Calculated properties

With PBE, we obtain for WSi₂ (Fm3̄m) an energy of formation of 0.52 eV per atom. In experiments on WSi2 (C11 tetragonal, I4/mmm), the formation enthalpy is -22 kcal/mol, or -0.318 eV/atom.
With PET-MAD-S 1.6 (machine-learned potential), we obtain for Li₄AgCl₅ (I4/mmm) an energy of formation of -1.78 eV per atom.
Calculations on BaSrRu₂O₆ (Amm2) with PBEsol yield an energy of formation of -1.82 eV per atom.
With LDA, we obtain for Ga₅AlN₆ (Cm) (remark: doubtful: it includes the strain energy of another functional's geometry) an energy of formation of -0.94 eV per atom.